Simulation summary

Compound & Case & Method & Remark & Infrared intensity (per cell, field normal to the surface) [km/mol] \\
\hline
(101) surface of α-cristobalite SiO₂ with 4.9 Q³ silanols/nm² & band of the bend of CH bonded to two C and Hf (mixed with the C-C stretch of CH bonded to two C and Hf; the highest in wavenumber of 7 such; 2 modes per cell) at the reacting site after the step O-H* + Hf(MeCp)2Me(OMe) → O-Hf(MeCp)Me(OMe)* + MeCpH, computational cell 1.6 nm² in area & rev-vdW-DF2 & not checked against measurements; the product may have lower forms & 0.4 \\